Formula; System; Method; Remark; C_Q (e²qQ/h) of ⁶⁷Zn [MHz]
amorphous Ga-Zn-O with Ga:Zn = 1:5; Zn atom (bonded to 4 O at 1.87 to 2.34 Å), defect-free, quenched sample 3; HSE06 on r²SCAN geometries; "such values missed their lab check; a learned potential made the glass"; 38.5